Simulation summary

At the HSE06 hybrid DFT level, a regular Si-Si bond near the interface of SiO2 on Si0.5Ge0.5(001) strained to Si (1.6 Å into the Si0.5Ge0.5 from interface 1, total charge 0, reaction: Si-Si + HCl → Si-Cl + H-Si) (remark: one path at one site in one model; not checked against measurements) shows an initial-state energy, E_IS, with the lone neutral site and HCl in the gas phase as the energy zero of 0.75 eV and an energy change from the isolated neutral site and gaseous HCl to the final state of 1.28 eV.